r2SCAN+rVV10 predicts that Sr2Pd3Bi5 [Cmc21] has a Fermi-level density of states of 0.35 per eV per atom.
r2SCAN+rVV10 gives Ta2WSeS5 [Cm] a first-neighbor distance r(W–S) of 2.42 Å, a first-neighbor distance r(Ta–S) of 2.45 Å and a first-neighbor distance r(W–Se) of 2.55 Å.
r²SCAN gives tetragonal YScOSe2 [P4/nmm] a bulk modulus B0 of 79 GPa.
r2SCAN+rVV10 gives TlCuUSe4 [P21/m] a net magnetic moment μ of 0.00 μB per atom.
r²SCAN predicts that trigonal Ba3ZnRuIrO9 [P-3m1] has a net magnetic moment μ of 0.00 μB per atom.
r²SCAN predicts that cubic YPd12B4 [Im-3] has a ⟨q_Bader⟩(Y) of 1.79 e, a ⟨q_Bader⟩(Pd) of -0.22 e and a ⟨q_Bader⟩(B) of 0.21 e.
r²SCAN gives triclinic Mg4SnN4 [P-1] a volume per atom of 12.6 Å³/atom.
r²SCAN predicts that orthorhombic TaCrP [Pnma] has a ⟨q_Bader⟩(Ta) of 1.15 e, a ⟨q_Bader⟩(Cr) of 0.53 e and a ⟨q_Bader⟩(P) of -1.67 e.
r²SCAN gives RuRh6Pt [P4/mmm] a lightness in the CIE L*a*b* color space of 92, a redness (a*) of 0.00, a b* value of 3 and a colour coordinate C* (CIELAB) of 3.
r²SCAN gives orthorhombic LaYCo2 [Amm2] a C11 of 94.6 GPa, a C12 of 38.9 GPa, a C13 of 35.5 GPa, a C22 of 93.3 GPa, a C23 of 43.2 GPa and a C33 of 40.8 GPa.
r²SCAN predicts that MnPd6Cu2 [C2/m] has a Mn 3d orbital occupancy per atom of 5.4, an occupied Mn 3d band center relative to the Fermi level of -2.94 eV, a Pd 4d orbital occupancy per atom of 9.4, an occupied Pd 4d band center relative to the Fermi level of -2.51 eV, a Cu 3d orbital occupancy per atom of 9.8 and an occupied Cu 3d band center relative to the Fermi level of -2.11 eV.
r²SCAN predicts that tetragonal ScGa6Al [P4/mmm] has an ε″ (interband, 3 eV) of 14 and an ε″ (interband, 5 eV) of 4.4.
r²SCAN gives LaPdGe2Si [I4mm] a formation energy of -0.71 eV atom⁻¹.
r²SCAN gives Ca2Al7 [R-3m] a shear modulus of 33.3 GPa, an elastic modulus of 85.2 GPa, a lateral contraction ratio ν of 0.28, a mass density of 2.46 g/cc, a bulk modulus of 64.2 GPa and an elastic anisotropy (universal index) of 0.09.
r2SCAN+rVV10 gives orthorhombic Rb2LiAsS4 [Fddd] a calculated band gap Eg of 2.41 eV.
r²SCAN predicts that trigonal NaBaPO4 [P3m1] has an avg. Bader vol. (Na) of 8.6 Å3, an avg. Bader vol. (Ba) of 23.1 Å3, an avg. Bader vol. (P) of 2.8 Å3 and an avg. Bader vol. (O) of 16.1 Å3.
r2SCAN+rVV10 predicts that triclinic C11H15NO5 [P-1] has a hole effective mass along b of 1.7 m_0.
r²SCAN gives tetragonal Pd2SbO6 [P4_2/mnm] an average interband ε₂ between 800 and 2500 nm of 13.
r2SCAN+rVV10 predicts that orthorhombic CsLaTeCl2 [Cmcm] has a calculated band gap Eg of 1.54 eV.
r2SCAN+rVV10 gives tetragonal Ba2GaBi5 [I4mm] a lightness in the CIE L*a*b* color space of 81, a redness (a*) of 0.00, a b* value of 0.00 and a colour coordinate C* (CIELAB) of 0.00.
r²SCAN predicts that trigonal CaMgPt2Si2 [P-3m1] has a volume per atom of 18.1 Å³/atom.
r2SCAN+rVV10 gives CsKO [R3m] a ⟨q_Bader⟩(Cs) of 0.70 e, a ⟨q_Bader⟩(K) of 0.77 e and a ⟨q_Bader⟩(O) of -1.47 e.
r2SCAN shifted to the HSE06 gap predicts that monoclinic GdIn3S6 [P2_1/m] has a RI (long-wavelength limit) of 2.73, an ε_inf of 7.44, a refractive index at 589 nm of 3.04, an optical anisotropy Δn in the long-wavelength limit of 0.079, a birefringence at 589 nm of 0.232 and an energy at which direct absorption first reaches 1 per micrometre of 2.22 eV.
r²SCAN gives monoclinic Mg3ZnIn [C2/m] a ρλ figure of merit along the worst transport axis of 12.2 ×10⁻¹⁶ Ω m².